Calculated properties

When hexagonal SrIn3(0001) (P6_3/mmc, No. 194) is calculated with r2SCAN, the surface energy σ is 0.59 J m-2.
We ran r2SCAN+rVV10 on Os2Si3 (P-4c2) and found that its magnetization M is 0.00 μ_B/atom.